Relaxed structures from a DFT study of W at the Σ7 (321)[-111] symmetric tilt grain boundary in fcc Rh

They can include metastable forms and reference structures, such as a clean host or a free molecule. Learned potentials proposed many of the starting structures, and made any amorphous part.

A slab (Rh143W, net moment 11.7 μB), relaxed in r2SCAN with the first 24 atoms held:
144
Lattice="8.7772 -4.1051 0 2.1943 8.2103 0 0 0 36.84" pbc="T T F"
Rh 3.808 -0.15 16.514
Rh 1.614 3.955 16.514
Rh 8.196 3.955 16.514
Rh 6.025 -1.67 17.04
Rh 3.83 2.435 17.04
Rh 10.413 2.435 17.04
Rh 8.342 -2.913 17.57
Rh 6.148 1.192 17.57
Rh 3.953 5.297 17.57
Rh 1.571 -0.426 17.893
Rh 8.153 -0.427 17.893
Rh 5.959 3.678 17.893
Rh 4.862 -0.426 18.942
Rh 2.667 3.678 18.942
Rh 9.25 3.678 18.942
Rh 2.856 1.192 19.265
Rh 9.439 1.192 19.265
Rh 7.245 5.297 19.265
Rh 9.316 -1.67 19.795
Rh 7.122 2.435 19.795
Rh 4.927 6.54 19.795
Rh 0.517 -0.15 20.321
Rh 7.099 -0.15 20.321
Rh 4.905 3.955 20.321
Rh 1.696 0.467 6.493
Rh 8.279 0.467 6.493
Rh 6.085 4.572 6.493
Rh 3.846 -1.025 6.951
Rh 1.652 3.08 6.951
Rh 8.235 3.08 6.951
Rh 6.037 -2.503 7.415
Rh 3.843 1.603 7.415
Rh 1.648 5.708 7.415
Rh 6.042 0.14 7.869
Rh 3.848 4.245 7.869
Rh 10.431 4.245 7.869
Rh 8.214 -1.349 8.345
Rh 6.019 2.757 8.345
Rh 3.825 6.862 8.345
Rh 1.635 1.313 8.911
Rh 8.218 1.313 8.911
Rh 6.024 5.418 8.911
Rh 3.849 -0.137 9.418
Rh 1.654 3.968 9.418
Rh 8.237 3.968 9.418
Rh 6.047 -1.598 9.922
Rh 3.853 2.508 9.922
Rh 10.436 2.508 9.922
Rh 8.237 -3.061 10.416
Rh 6.043 1.044 10.416
Rh 3.849 5.149 10.416
Rh 1.642 -0.428 10.939
Rh 8.225 -0.428 10.939
Rh 6.03 3.677 10.939
Rh 1.642 2.211 11.424
Rh 8.225 2.211 11.424
Rh 6.03 6.316 11.424
Rh 3.842 0.739 11.919
Rh 1.647 4.844 11.919
Rh 8.23 4.844 11.919
Rh 6.029 -0.746 12.453
Rh 3.834 3.359 12.454
Rh 10.417 3.359 12.454
Rh 8.234 -2.212 12.944
Rh 6.04 1.893 12.944
Rh 3.846 5.998 12.944
Rh 1.652 0.436 13.453
Rh 8.234 0.436 13.453
Rh 6.04 4.541 13.453
Rh 3.846 -1.023 13.973
Rh 1.652 3.082 13.973
Rh 8.234 3.082 13.972
Rh 6.037 -2.489 14.482
Rh 3.843 1.617 14.483
Rh 1.648 5.722 14.482
Rh 6.024 0.14 15.004
Rh 3.829 4.246 15.003
Rh 10.412 4.246 15.004
Rh 8.221 -1.332 15.466
Rh 6.027 2.773 15.466
Rh 3.832 6.878 15.466
Rh 1.653 1.333 15.987
Rh 8.236 1.333 15.987
Rh 6.041 5.438 15.987
Rh 7.139 -2.774 20.848
Rh 4.944 1.335 20.845
Rh 2.749 5.438 20.846
Rh 4.93 -1.333 21.367
Rh 2.735 2.775 21.37
Rh 9.316 2.773 21.368
Rh 2.738 0.142 21.836
Rh 9.317 0.142 21.834
Rh 7.12 4.246 21.832
Rh 7.134 1.618 22.348
Rh 0.552 1.617 22.355
Rh 4.938 5.721 22.355
Rh 2.75 7.194 22.846
Rh 7.139 -1.025 22.859
Rh 4.939 3.083 22.866
Rh 4.945 0.437 23.382
Rh 2.746 4.541 23.386
Rh 9.332 4.538 23.385
Rh 4.941 -2.211 23.893
Rh 2.747 1.877 23.883
Rh 9.33 1.891 23.894
Rh 2.737 -0.748 24.389
Rh 9.324 -0.741 24.384
Rh 7.124 3.357 24.385
Rh 0.552 0.737 24.923
Rh 7.122 0.737 24.899
Rh 4.937 4.841 24.914
Rh 7.132 -1.893 25.41
Rh 4.932 2.215 25.418
Rh 2.741 6.311 25.419
Rh 4.945 -0.417 25.892
Rh 2.738 3.695 25.913
Rh 9.322 3.674 25.894
Rh 2.749 1.039 26.424
Rh 9.358 1.05 26.437
Rh 7.136 5.146 26.418
Rh 9.337 -1.578 26.907
Rh 7.165 2.497 26.914
Rh 4.929 6.597 26.922
Rh 0.556 -0.167 27.433
Rh 7.14 -0.139 27.419
Rh 4.916 3.98 27.425
Rh 7.119 -2.792 27.921
Rh 4.93 1.313 27.924
W 2.755 5.438 28.026
Rh 4.92 -1.349 28.471
Rh 2.723 2.774 28.463
Rh 9.332 2.756 28.484
Rh 9.335 0.139 28.947
Rh 2.746 0.123 28.987
Rh 7.123 4.25 28.966
Rh 0.545 1.615 29.405
Rh 7.135 1.604 29.412
Rh 4.935 5.717 29.45
Rh 7.093 -1.041 29.897
Rh 4.945 3.079 29.886
Rh 2.76 7.199 29.913
Rh 4.98 0.466 30.339
Rh 9.34 4.59 30.34
Rh 2.794 4.538 30.369

A slab (Rh143W, net moment 12.1 μB), relaxed in r2SCAN with the first 24 atoms held:
144
Lattice="8.7772 -4.1051 0 2.1943 8.2103 0 0 0 36.84" pbc="T T F"
Rh 3.808 -0.15 16.514
Rh 1.614 3.955 16.514
Rh 8.196 3.955 16.514
Rh 6.025 -1.67 17.04
Rh 3.83 2.435 17.04
Rh 10.413 2.435 17.04
Rh 8.342 -2.913 17.57
Rh 6.148 1.192 17.57
Rh 3.953 5.297 17.57
Rh 1.571 -0.426 17.893
Rh 8.153 -0.427 17.893
Rh 5.959 3.678 17.893
Rh 4.862 -0.426 18.942
Rh 2.667 3.678 18.942
Rh 9.25 3.678 18.942
Rh 2.856 1.192 19.265
Rh 9.439 1.192 19.265
Rh 7.245 5.297 19.265
Rh 9.316 -1.67 19.795
Rh 7.122 2.435 19.795
Rh 4.927 6.54 19.795
Rh 0.517 -0.15 20.321
Rh 7.099 -0.15 20.321
Rh 4.905 3.955 20.321
Rh 1.697 0.467 6.492
Rh 8.279 0.467 6.492
Rh 6.085 4.572 6.492
Rh 3.846 -1.025 6.951
Rh 1.652 3.08 6.951
Rh 8.235 3.08 6.951
Rh 6.037 -2.503 7.415
Rh 3.843 1.602 7.415
Rh 1.649 5.707 7.415
Rh 6.042 0.14 7.868
Rh 3.848 4.245 7.869
Rh 10.431 4.245 7.869
Rh 8.214 -1.349 8.345
Rh 6.02 2.756 8.345
Rh 3.825 6.862 8.345
Rh 1.636 1.313 8.911
Rh 8.218 1.313 8.911
Rh 6.024 5.418 8.911
Rh 3.849 -0.137 9.418
Rh 1.655 3.968 9.418
Rh 8.238 3.968 9.418
Rh 6.047 -1.598 9.922
Rh 3.853 2.507 9.922
Rh 10.436 2.507 9.922
Rh 8.238 -3.061 10.416
Rh 6.043 1.044 10.416
Rh 3.849 5.149 10.416
Rh 1.642 -0.428 10.938
Rh 8.225 -0.428 10.938
Rh 6.031 3.677 10.939
Rh 1.642 2.211 11.424
Rh 8.225 2.211 11.424
Rh 6.031 6.316 11.424
Rh 3.842 0.738 11.919
Rh 1.648 4.844 11.919
Rh 8.23 4.844 11.919
Rh 6.029 -0.746 12.454
Rh 3.835 3.359 12.453
Rh 10.417 3.359 12.454
Rh 8.234 -2.213 12.944
Rh 6.04 1.893 12.945
Rh 3.846 5.998 12.944
Rh 1.652 0.436 13.453
Rh 8.235 0.436 13.453
Rh 6.04 4.541 13.453
Rh 3.846 -1.023 13.973
Rh 1.652 3.082 13.972
Rh 8.235 3.082 13.972
Rh 6.037 -2.489 14.482
Rh 3.843 1.616 14.482
Rh 1.649 5.721 14.482
Rh 6.024 0.14 15.004
Rh 3.83 4.245 15.004
Rh 10.412 4.245 15.004
Rh 8.221 -1.332 15.466
Rh 6.027 2.773 15.466
Rh 3.832 6.878 15.466
Rh 1.653 1.333 15.987
Rh 8.236 1.332 15.986
Rh 6.041 5.438 15.988
Rh 7.138 -2.77 20.845
Rh 4.942 1.332 20.848
Rh 2.751 5.436 20.848
Rh 4.932 -1.331 21.372
Rh 2.736 2.772 21.37
Rh 9.327 2.774 21.37
Rh 2.733 0.142 21.828
Rh 9.313 0.139 21.834
Rh 7.121 4.247 21.831
Rh 7.139 1.625 22.329
Rh 0.549 1.616 22.355
Rh 4.942 5.72 22.352
Rh 7.136 -1.022 22.868
Rh 4.945 3.08 22.866
Rh 2.749 7.186 22.861
Rh 4.942 0.434 23.386
Rh 2.747 4.541 23.389
Rh 9.33 4.526 23.372
Rh 4.946 -2.21 23.891
Rh 2.75 1.891 23.898
Rh 9.331 1.89 23.898
Rh 2.728 -0.748 24.369
Rh 9.321 -0.748 24.379
Rh 7.131 3.36 24.384
Rh 0.551 0.74 24.92
Rh 7.135 0.736 24.925
Rh 4.944 4.845 24.92
Rh 7.13 -1.883 25.419
Rh 4.934 2.211 25.411
Rh 2.755 6.329 25.407
Rh 4.963 -0.423 25.913
Rh 2.737 3.675 25.902
Rh 9.322 3.676 25.907
Rh 2.773 1.033 26.421
Rh 9.309 1.028 26.431
Rh 7.14 5.17 26.414
Rh 9.315 -1.589 26.917
Rh 7.144 2.493 26.921
Rh 4.949 6.615 26.918
Rh 0.56 -0.137 27.419
Rh 4.945 3.969 27.421
W 7.147 -0.131 27.477
Rh 7.115 -2.77 27.923
Rh 4.955 1.302 27.931
Rh 2.732 5.412 27.926
Rh 4.925 -1.333 28.475
Rh 9.314 2.731 28.511
Rh 2.708 2.768 28.501
Rh 2.746 0.147 28.963
Rh 9.335 0.133 28.959
Rh 7.137 4.255 28.953
Rh 0.545 1.609 29.43
Rh 7.143 1.585 29.434
Rh 4.93 5.697 29.434
Rh 7.135 -1.023 29.89
Rh 4.943 3.084 29.885
Rh 2.752 7.182 29.884
Rh 9.375 4.538 30.332
Rh 4.98 0.473 30.353
Rh 2.831 4.574 30.367

A slab (Rh143W, net moment 10.2 μB), relaxed in r2SCAN with the first 24 atoms held:
144
Lattice="8.7772 -4.1051 0 2.1943 8.2103 0 0 0 36.84" pbc="T T F"
Rh 3.808 -0.15 16.514
Rh 1.614 3.955 16.514
Rh 8.196 3.955 16.514
Rh 6.025 -1.67 17.04
Rh 3.83 2.435 17.04
Rh 10.413 2.435 17.04
Rh 8.342 -2.913 17.57
Rh 6.148 1.192 17.57
Rh 3.953 5.297 17.57
Rh 1.571 -0.426 17.893
Rh 8.153 -0.427 17.893
Rh 5.959 3.678 17.893
Rh 4.862 -0.426 18.942
Rh 2.667 3.678 18.942
Rh 9.25 3.678 18.942
Rh 2.856 1.192 19.265
Rh 9.439 1.192 19.265
Rh 7.245 5.297 19.265
Rh 9.316 -1.67 19.795
Rh 7.122 2.435 19.795
Rh 4.927 6.54 19.795
Rh 0.517 -0.15 20.321
Rh 7.099 -0.15 20.321
Rh 4.905 3.955 20.321
Rh 1.697 0.467 6.492
Rh 8.28 0.466 6.492
Rh 6.085 4.572 6.492
Rh 3.847 -1.026 6.951
Rh 1.652 3.079 6.951
Rh 8.235 3.08 6.951
Rh 6.038 -2.503 7.415
Rh 3.843 1.602 7.415
Rh 1.649 5.707 7.415
Rh 6.043 0.14 7.868
Rh 3.848 4.245 7.868
Rh 10.431 4.245 7.868
Rh 8.214 -1.349 8.345
Rh 6.02 2.756 8.345
Rh 3.826 6.862 8.345
Rh 1.636 1.313 8.911
Rh 8.219 1.313 8.911
Rh 6.024 5.418 8.911
Rh 3.849 -0.137 9.418
Rh 1.655 3.968 9.418
Rh 8.238 3.968 9.418
Rh 6.048 -1.598 9.922
Rh 3.853 2.507 9.922
Rh 10.436 2.507 9.922
Rh 8.238 -3.061 10.416
Rh 6.043 1.044 10.416
Rh 3.849 5.149 10.416
Rh 1.642 -0.428 10.938
Rh 8.225 -0.428 10.938
Rh 6.031 3.677 10.939
Rh 1.642 2.211 11.424
Rh 8.225 2.211 11.424
Rh 6.031 6.316 11.424
Rh 3.842 0.738 11.919
Rh 1.648 4.843 11.919
Rh 8.231 4.844 11.919
Rh 6.029 -0.746 12.454
Rh 3.835 3.359 12.453
Rh 10.417 3.359 12.453
Rh 8.234 -2.212 12.944
Rh 6.04 1.893 12.944
Rh 3.846 5.998 12.944
Rh 1.652 0.436 13.453
Rh 8.235 0.436 13.453
Rh 6.04 4.541 13.453
Rh 3.846 -1.023 13.972
Rh 1.652 3.082 13.972
Rh 8.235 3.082 13.973
Rh 6.037 -2.489 14.482
Rh 3.843 1.616 14.482
Rh 1.649 5.722 14.482
Rh 6.024 0.14 15.004
Rh 3.829 4.245 15.004
Rh 10.412 4.245 15.004
Rh 8.221 -1.332 15.466
Rh 6.027 2.773 15.466
Rh 3.832 6.878 15.466
Rh 1.653 1.332 15.986
Rh 8.236 1.332 15.987
Rh 6.041 5.438 15.987
Rh 7.139 -2.774 20.847
Rh 2.749 5.439 20.843
Rh 4.943 1.332 20.851
Rh 4.929 -1.333 21.368
Rh 2.736 2.769 21.371
Rh 9.318 2.77 21.37
Rh 2.731 0.139 21.834
Rh 9.315 0.138 21.832
Rh 7.121 4.242 21.83
Rh 0.554 1.615 22.356
Rh 7.134 1.614 22.354
Rh 4.944 5.72 22.357
Rh 7.139 -1.025 22.858
Rh 4.941 3.081 22.869
Rh 2.748 7.184 22.865
Rh 4.941 0.433 23.386
Rh 2.751 4.548 23.361
Rh 9.333 4.535 23.381
Rh 4.943 -2.216 23.89
Rh 2.748 1.896 23.899
Rh 9.334 1.887 23.894
Rh 2.734 -0.764 24.373
Rh 9.325 -0.748 24.387
Rh 7.125 3.355 24.384
Rh 0.552 0.733 24.918
Rh 7.132 0.731 24.921
Rh 4.938 4.836 24.925
Rh 7.116 -1.902 25.394
Rh 4.937 2.203 25.414
Rh 2.741 6.309 25.424
Rh 4.93 -0.431 25.9
Rh 2.741 3.665 25.931
Rh 9.326 3.675 25.898
Rh 9.332 1.039 26.421
Rh 2.752 1.051 26.426
Rh 7.151 5.158 26.416
Rh 9.356 -1.601 26.924
Rh 7.144 2.503 26.916
Rh 4.951 6.61 26.922
Rh 7.153 -0.156 27.414
Rh 0.56 -0.12 27.427
Rh 4.933 3.958 27.423
Rh 7.127 -2.795 27.924
Rh 4.915 1.311 27.93
Rh 2.726 5.401 27.948
Rh 4.915 -1.354 28.488
W 2.75 2.77 28.529
Rh 9.303 2.755 28.491
Rh 9.322 0.126 28.943
Rh 2.743 0.174 28.972
Rh 7.144 4.244 28.953
Rh 0.607 1.619 29.439
Rh 7.111 1.609 29.423
Rh 4.923 5.668 29.446
Rh 7.131 -1.032 29.881
Rh 4.925 3.054 29.904
Rh 2.747 7.209 29.876
Rh 4.981 0.451 30.349
Rh 9.348 4.573 30.341
Rh 2.784 4.488 30.357

A slab (Rh143W, net moment 1 μB), relaxed in r2SCAN with the first 24 atoms held:
144
Lattice="8.7772 -4.1051 0 2.1943 8.2103 0 0 0 36.84" pbc="T T F"
Rh 3.808 -0.15 16.514
Rh 1.614 3.955 16.514
Rh 8.196 3.955 16.514
Rh 6.025 -1.67 17.04
Rh 3.83 2.435 17.04
Rh 10.413 2.435 17.04
Rh 8.342 -2.913 17.57
Rh 6.148 1.192 17.57
Rh 3.953 5.297 17.57
Rh 1.571 -0.426 17.893
Rh 8.153 -0.427 17.893
Rh 5.959 3.678 17.893
Rh 4.862 -0.426 18.942
Rh 2.667 3.678 18.942
Rh 9.25 3.678 18.942
Rh 2.856 1.192 19.265
Rh 9.439 1.192 19.265
Rh 7.245 5.297 19.265
Rh 9.316 -1.67 19.795
Rh 7.122 2.435 19.795
Rh 4.927 6.54 19.795
Rh 0.517 -0.15 20.321
Rh 7.099 -0.15 20.321
Rh 4.905 3.955 20.321
Rh 1.696 0.467 6.493
Rh 8.279 0.467 6.493
Rh 6.085 4.572 6.493
Rh 3.846 -1.025 6.951
Rh 1.652 3.08 6.951
Rh 8.235 3.08 6.951
Rh 6.037 -2.503 7.415
Rh 3.843 1.603 7.415
Rh 1.648 5.708 7.415
Rh 6.042 0.14 7.869
Rh 3.848 4.245 7.869
Rh 10.431 4.245 7.869
Rh 8.214 -1.349 8.345
Rh 6.019 2.757 8.345
Rh 3.825 6.862 8.345
Rh 1.635 1.313 8.911
Rh 8.218 1.313 8.911
Rh 6.024 5.418 8.911
Rh 3.849 -0.137 9.418
Rh 1.654 3.968 9.418
Rh 8.237 3.968 9.418
Rh 6.047 -1.598 9.922
Rh 3.853 2.508 9.922
Rh 10.436 2.508 9.922
Rh 8.237 -3.061 10.416
Rh 6.043 1.044 10.416
Rh 3.849 5.149 10.416
Rh 1.642 -0.428 10.939
Rh 8.225 -0.428 10.939
Rh 6.03 3.677 10.939
Rh 1.642 2.211 11.424
Rh 8.225 2.211 11.424
Rh 6.03 6.316 11.424
Rh 3.842 0.739 11.919
Rh 1.647 4.844 11.919
Rh 8.23 4.844 11.919
Rh 6.029 -0.746 12.453
Rh 3.834 3.359 12.454
Rh 10.417 3.359 12.454
Rh 8.234 -2.212 12.944
Rh 6.04 1.893 12.944
Rh 3.846 5.998 12.944
Rh 1.652 0.436 13.453
Rh 8.234 0.436 13.453
Rh 6.04 4.541 13.453
Rh 3.846 -1.023 13.973
Rh 1.652 3.082 13.973
Rh 8.234 3.082 13.972
Rh 6.037 -2.489 14.482
Rh 3.843 1.617 14.483
Rh 1.648 5.722 14.482
Rh 6.024 0.14 15.004
Rh 3.829 4.246 15.003
Rh 10.412 4.246 15.004
Rh 8.221 -1.332 15.466
Rh 6.027 2.773 15.466
Rh 3.832 6.878 15.466
Rh 1.653 1.333 15.987
Rh 8.236 1.333 15.987
Rh 6.041 5.438 15.987
Rh 7.139 -2.774 20.848
Rh 4.944 1.335 20.845
Rh 2.749 5.438 20.846
Rh 4.93 -1.333 21.367
Rh 2.735 2.775 21.37
Rh 9.316 2.773 21.368
Rh 2.738 0.142 21.836
Rh 9.317 0.142 21.834
Rh 7.12 4.246 21.832
Rh 7.134 1.618 22.348
Rh 0.552 1.617 22.355
Rh 4.938 5.721 22.355
Rh 2.75 7.194 22.846
Rh 7.139 -1.025 22.859
Rh 4.939 3.083 22.866
Rh 4.945 0.437 23.382
Rh 2.746 4.541 23.386
Rh 9.332 4.538 23.385
Rh 4.941 -2.211 23.893
Rh 2.747 1.877 23.883
Rh 9.33 1.891 23.894
Rh 2.737 -0.748 24.389
Rh 9.324 -0.741 24.384
Rh 7.124 3.357 24.385
Rh 0.552 0.737 24.923
Rh 7.122 0.737 24.899
Rh 4.937 4.841 24.914
Rh 7.132 -1.893 25.41
Rh 4.932 2.215 25.418
Rh 2.741 6.311 25.419
Rh 4.945 -0.417 25.892
Rh 2.738 3.695 25.913
Rh 9.322 3.674 25.894
Rh 2.749 1.039 26.424
Rh 9.358 1.05 26.437
Rh 7.136 5.146 26.418
Rh 9.337 -1.578 26.907
Rh 7.165 2.497 26.914
Rh 4.929 6.597 26.922
Rh 0.556 -0.167 27.433
Rh 7.14 -0.139 27.419
Rh 4.916 3.98 27.425
Rh 7.119 -2.792 27.921
Rh 4.93 1.313 27.924
W 2.755 5.438 28.026
Rh 4.92 -1.349 28.471
Rh 2.723 2.774 28.463
Rh 9.332 2.756 28.484
Rh 9.335 0.139 28.947
Rh 2.746 0.123 28.987
Rh 7.123 4.25 28.966
Rh 0.545 1.615 29.405
Rh 7.135 1.604 29.412
Rh 4.935 5.717 29.45
Rh 7.093 -1.041 29.897
Rh 4.945 3.079 29.886
Rh 2.76 7.199 29.913
Rh 4.98 0.466 30.339
Rh 9.34 4.59 30.34
Rh 2.794 4.538 30.369

A slab (Rh143W, net moment 0.6 μB), relaxed in r2SCAN with the first 24 atoms held:
144
Lattice="8.7772 -4.1051 0 2.1943 8.2103 0 0 0 36.84" pbc="T T F"
Rh 3.808 -0.15 16.514
Rh 1.614 3.955 16.514
Rh 8.196 3.955 16.514
Rh 6.025 -1.67 17.04
Rh 3.83 2.435 17.04
Rh 10.413 2.435 17.04
Rh 8.342 -2.913 17.57
Rh 6.148 1.192 17.57
Rh 3.953 5.297 17.57
Rh 1.571 -0.426 17.893
Rh 8.153 -0.427 17.893
Rh 5.959 3.678 17.893
Rh 4.862 -0.426 18.942
Rh 2.667 3.678 18.942
Rh 9.25 3.678 18.942
Rh 2.856 1.192 19.265
Rh 9.439 1.192 19.265
Rh 7.245 5.297 19.265
Rh 9.316 -1.67 19.795
Rh 7.122 2.435 19.795
Rh 4.927 6.54 19.795
Rh 0.517 -0.15 20.321
Rh 7.099 -0.15 20.321
Rh 4.905 3.955 20.321
Rh 1.697 0.467 6.492
Rh 8.279 0.467 6.492
Rh 6.085 4.572 6.492
Rh 3.846 -1.025 6.951
Rh 1.652 3.08 6.951
Rh 8.235 3.08 6.951
Rh 6.037 -2.503 7.415
Rh 3.843 1.602 7.415
Rh 1.649 5.707 7.415
Rh 6.042 0.14 7.868
Rh 3.848 4.245 7.869
Rh 10.431 4.245 7.869
Rh 8.214 -1.349 8.345
Rh 6.02 2.756 8.345
Rh 3.825 6.862 8.345
Rh 1.636 1.313 8.911
Rh 8.218 1.313 8.911
Rh 6.024 5.418 8.911
Rh 3.849 -0.137 9.418
Rh 1.655 3.968 9.418
Rh 8.238 3.968 9.418
Rh 6.047 -1.598 9.922
Rh 3.853 2.507 9.922
Rh 10.436 2.507 9.922
Rh 8.238 -3.061 10.416
Rh 6.043 1.044 10.416
Rh 3.849 5.149 10.416
Rh 1.642 -0.428 10.938
Rh 8.225 -0.428 10.938
Rh 6.031 3.677 10.939
Rh 1.642 2.211 11.424
Rh 8.225 2.211 11.424
Rh 6.031 6.316 11.424
Rh 3.842 0.738 11.919
Rh 1.648 4.844 11.919
Rh 8.23 4.844 11.919
Rh 6.029 -0.746 12.454
Rh 3.835 3.359 12.453
Rh 10.417 3.359 12.454
Rh 8.234 -2.213 12.944
Rh 6.04 1.893 12.945
Rh 3.846 5.998 12.944
Rh 1.652 0.436 13.453
Rh 8.235 0.436 13.453
Rh 6.04 4.541 13.453
Rh 3.846 -1.023 13.973
Rh 1.652 3.082 13.972
Rh 8.235 3.082 13.972
Rh 6.037 -2.489 14.482
Rh 3.843 1.616 14.482
Rh 1.649 5.721 14.482
Rh 6.024 0.14 15.004
Rh 3.83 4.245 15.004
Rh 10.412 4.245 15.004
Rh 8.221 -1.332 15.466
Rh 6.027 2.773 15.466
Rh 3.832 6.878 15.466
Rh 1.653 1.333 15.987
Rh 8.236 1.332 15.986
Rh 6.041 5.438 15.988
Rh 7.138 -2.77 20.845
Rh 4.942 1.332 20.848
Rh 2.751 5.436 20.848
Rh 4.932 -1.331 21.372
Rh 2.736 2.772 21.37
Rh 9.327 2.774 21.37
Rh 2.733 0.142 21.828
Rh 9.313 0.139 21.834
Rh 7.121 4.247 21.831
Rh 7.139 1.625 22.329
Rh 0.549 1.616 22.355
Rh 4.942 5.72 22.352
Rh 7.136 -1.022 22.868
Rh 4.945 3.08 22.866
Rh 2.749 7.186 22.861
Rh 4.942 0.434 23.386
Rh 2.747 4.541 23.389
Rh 9.33 4.526 23.372
Rh 4.946 -2.21 23.891
Rh 2.75 1.891 23.898
Rh 9.331 1.89 23.898
Rh 2.728 -0.748 24.369
Rh 9.321 -0.748 24.379
Rh 7.131 3.36 24.384
Rh 0.551 0.74 24.92
Rh 7.135 0.736 24.925
Rh 4.944 4.845 24.92
Rh 7.13 -1.883 25.419
Rh 4.934 2.211 25.411
Rh 2.755 6.329 25.407
Rh 4.963 -0.423 25.913
Rh 2.737 3.675 25.902
Rh 9.322 3.676 25.907
Rh 2.773 1.033 26.421
Rh 9.309 1.028 26.431
Rh 7.14 5.17 26.414
Rh 9.315 -1.589 26.917
Rh 7.144 2.493 26.921
Rh 4.949 6.615 26.918
Rh 0.56 -0.137 27.419
Rh 4.945 3.969 27.421
W 7.147 -0.131 27.477
Rh 7.115 -2.77 27.923
Rh 4.955 1.302 27.931
Rh 2.732 5.412 27.926
Rh 4.925 -1.333 28.475
Rh 9.314 2.731 28.511
Rh 2.708 2.768 28.501
Rh 2.746 0.147 28.963
Rh 9.335 0.133 28.959
Rh 7.137 4.255 28.953
Rh 0.545 1.609 29.43
Rh 7.143 1.585 29.434
Rh 4.93 5.697 29.434
Rh 7.135 -1.023 29.89
Rh 4.943 3.084 29.885
Rh 2.752 7.182 29.884
Rh 9.375 4.538 30.332
Rh 4.98 0.473 30.353
Rh 2.831 4.574 30.367
